DFT results

crystal; space group; case; functional; remark; result
InSiTe3; P-31m; -; HSE06+D3(BJ); -; "calculated maximum bandgap in the neighbourhood of the Fermi energy 0.977 eV; calculated energy gap between occupied and unoccupied states 0.977 eV"
CdPb3S4; Imm2; (100)-oriented surface, 8.1 Å thick layer; r²SCAN+rVV10; -; IP 4.99 eV
Mn2YGeSi; I4mm; (100)-oriented surface, 3.9 Å thick layer; HSE06; doubtful; work function Φ 3.94 eV
CoIrMo2; P4/mmm; -; HISS; -; "average DOS within approximately ±0.2 eV of the Fermi level 0.359 states/eV per atom; avg. Fermi velocity vF 8.605 10⁵ m/s"